Computed values

Calculations on the neutral Er vacancy in Er2RhSi3 (No. 194) (site 2b at 0 0 0.25, Er-rich) with r²SCAN yield a defect formation energy without geometry optimisation of 4.58 eV and a net magnetic moment change without the 4f contribution of 0.0 μB. With r²SCAN, we obtain for B2 iron rhodium(111) (terminated by a half layer of Fe over Rh) a μ_loc (topmost Fe atoms) of 3.44 μB and a μ_loc (topmost Rh atoms) of 0.98 μB. Calculations on Cd vacancy in HgCdO2 (C2/m) with r²SCAN with HSE06 band edges (remark: further charges may be stable; The perfect crystal gains by a distortion that a defect or a carrier set off in the larger supercell, so it is probably unstable at 0 K, and these numbers are for the undistorted form) yield a (2+/0) CTL above the VBM of 0.31 eV, a (2+/0) CTL below the CBM of 1.62 eV, a (0/2-) CTL above the VBM of 0.72 eV and a (0/2-) CTL below the CBM of 1.21 eV. Calculations on N on O's site in MgAl2O4 spinel (Fd-3m) with r²SCAN with HSE06 band edges yield a (0/-) CTL above the VBM of 2.89 eV and a (0/-) CTL below the CBM of 4.28 eV. With HSE, we obtain for the (111) surface of Sr(SCN)2 (C2/c) (ending in S over C, from the bulk band edges) an ionization potential of 7.15 eV. With r²SCAN+rVV10, we obtain for KBiSe2(10-14) (No. 166) (terminated by Se over KBi) an isotropic surface stress f (tensile positive) of 0.2 N/m. With r²SCAN+rVV10 with HSE06 band edges, we obtain for a Bi antisite on the Se site in LaBi3Se6 (No. 11) (site 2e at 0.57 0.25 0.4) (remark: further charges may be stable) a number of unpaired electrons per defect of charge +1 of 0.00, a number of unpaired electrons per defect of charge 0 of 1 and a number of unpaired electrons per defect of charge -1 of 0.00. With r²SCAN+rVV10 with HSE06 band edges, we obtain for a F-for-O substitution in Se2O5 (diselenium pentoxide) (No. 14) (site 4e at 0.21 0.61 0.88) (remark: further charges may be stable) a (+/-) CTL above the VBM of 1.93 eV and a (+/-) CTL below the CBM of 2.75 eV.